Simulation summary

tetragonal Cs2ReFBr5 (space group I4mm), neutral cesium monovacancy (V_Cs), 36-atom supercell, elemental reference states
functional: r2SCAN+D3(BJ)-ATM
remark: not the ground state
formation energy: 4.86 eV

orthorhombic V2NbMoTe8 (space group Pmm2), neutral native vanadium interstitial, 24-atom supercell, elemental reference states
functional: r2SCAN+rVV10
remark: doubtful
formation energy: -0.23 eV

Mg2TiIn3S8 (space group R-3m), neutral Ti-on-Mg antisite, 28-atom cell
functional: HSEsol
remark: doubtful
calculated maximum bandgap in the neighbourhood of the Fermi energy: 0.910 eV

tetragonal Rb2NiBr5(100) (space group I4mm), d_slab = 14.9 Å
functional: HISS
electron affinity (EA): 6.20 eV